| formula | case | theory | remark | result |
|---|---|---|---|---|
| Mo(110), with half a layer of O in threefold hollows (2×1) | C atom (bonded to O and 2 C; one of 2 alike) of intact adsorbed acetylacetone (enol), coverage 0.89 per nm² | RPBE ΔSCF on r2SCAN+rVV10 geometries | its lab check passed, but had no case like this; at best metastable, as a reacted form is lower | core-level C 1s binding energy (from the Fermi level, calibrated to one measured line) 285.80 eV |
| bare RuAl(110) | C atom (in C2H5; bonded to 2 H and C, and to 2 Ru of the surface; one of 2 alike) of reacted GaEt3 (split into C2H5Ga (on Al and Ru) and 2 × C2H5 (on Ru)), coverage 1.00 per nm² | r2SCAN ΔSCF on r2SCAN+rVV10 geometries | its lab check passed, but had no case like this; other products may be lower | core-level C 1s binding energy (from the Fermi level, calibrated to one measured line) 284.78 eV |
| clean TiN(100) slab | C atom (bonded to N and 2 C; 4.2 Å above the adsorbate-free surface's top heavy atom) of intact adsorbed benzotriazole, coverage 0.86 × 10¹⁴ cm⁻² | PBEsol ΔSCF on r2SCAN+rVV10 geometries | its lab check passed, but had no case like this; the hole is probably overscreened in this small cell; a charge-transfer final state, so the main line may lie higher | core-level C 1s binding energy (from the Fermi level, calibrated to one measured line) 286.52 eV |
| clean AlN(10-10) slab | C atom (bonded to 3 H and C) of intact adsorbed acetic acid, coverage 1.08 × 10¹⁴ cm⁻² | r2SCAN ΔSCF on r2SCAN+rVV10 geometries | its lab check passed, but had no case like this; at best metastable, as a reacted form is lower | core-level C 1s binding energy (from the vacuum level of the adsorbate-free surface, calibrated to one measured line) 288.87 eV |
| pristine copper (111) substrate | C atom (bonded to O and W; one of 4 alike) of intact adsorbed W(CO)6, coverage 1.14 × 10¹⁴ cm⁻² | PBEsol ΔSCF on r2SCAN+rVV10 geometries | its lab check passed, but had no case like this; at best metastable, as a reacted form is lower | core-level C 1s binding energy (from the Fermi level, calibrated to one measured line) 286.32 eV |
| pristine ruthenium (0001) substrate | C atom (in C6H18N3Ti; bonded to 3 H and N; C-N 1.46 Å; one of 5 alike) of the adsorbed product of the step Ti(NMe2)4 → Ti(NMe2)3* + NMe2*, coverage 0.99 × 10¹⁴ cm⁻² | RPBE ΔSCF on r2SCAN+rVV10 geometries | its lab check passed, but had no case like this; the product may have lower forms | core-level C 1s binding energy (from the Fermi level, calibrated to one measured line) 285.36 eV |
| α-cristobalite SiO2(101) with 4.9 single silanols per nm² | C atom (in C8H8O2Ru; bonded to O and Ru; one of 2 alike) of the adsorbed product of the step Ru(chd)(CO)3 → Ru(chd)(CO)2* + CO (chd = 1,3-cyclohexadiene), coverage 0.61 per nm² | r2SCAN ΔSCF on r2SCAN+rVV10 geometries | its lab check passed, but had no case like this; the product may have lower forms | core-level C 1s binding energy (from the vacuum level of the adsorbate-free surface, calibrated to one measured line) 292.08 eV |
| amorphous Al2O3 bearing 7.2 OH groups per square nanometer | C atom (bonded to 3 H and C) of intact adsorbed BuOH, coverage 0.90 × 10¹⁴ cm⁻² | r2SCAN ΔSCF on r2SCAN+rVV10 geometries | one small patch, and a learned potential made the glass; the surface is metastable, as it has a lower form | core-level C 1s binding energy (from the vacuum level of the adsorbate-free surface, calibrated to one measured line) 290.10 eV |